Simulation summary

According to r2SCAN, Bi3Ca6N2SbSc2 [C2, no. 5] has a Ca3ScNSb2–Ca3ScNBi2 mixing energy (Immm endmembers as reference) of 0.705 meV/atom.